DFT results

F at the asymmetric 52.2° grain boundary (3 -4 0)/(2 -11 10) (Σ75) in bcc Mo, lowest arrangement found, 5.37 solute atoms per nm² | LAK + Landauer transport (remark: the same calculation in r2SCAN missed its lab check on pure metals' clean boundaries; the solute changed the boundary's structure; a lower structure may exist) | solute contribution to the specific grain boundary resistance 0.301 fΩ m² | resistance-area product 1.30 fΩ m² | mean electron reflection probability for incidence from the (3 $\bar{4}$ 0) grain 59.9 % | mean electron reflection probability for incidence from the (2 $\bar{1}$1 10) grain 59.3 % | area-normalised Landauer conductance, G/A 0.4588 ×10¹⁵ S/m²